First-principles data

[r2SCAN with hybrid band edges] amorphous Si2Y2O7 on GaN (remark: a learned potential made the glass; this method failed a lab check: barrier for electrons): conduction band discontinuity (barrier for electrons) = 2.62 eV
[r2SCAN+rVV10] monoclinic Ni3Sn4 (100)/hexagonal InGaO3 (10-12) stack (remark: this method failed a lab check: work of separation): ideal work of separation (W_sep) = 1.81 J/m²